First-principles data

We ran PBEsol on HSE06 geometries on Mn on Ga's site in zinc-blende GaAs in F-43m (charge -1, spin 5/2, about Td symmetry, nucleus: As with 4 Ga at 2.44 to 2.45 Å, 6.2 Å from the atom with the most spin, mean of 12 alike) (remark: the isotropic part lacks core polarization; in a test radical the isotropic part was over 25% off the all-electron value) and found that its Fermi contact hyperfine constant of ⁷⁵As is 5.93 MHz and its ⁷⁵As anisotropic hyperfine constant b (A∥ = a + 2b) is 0.66 MHz.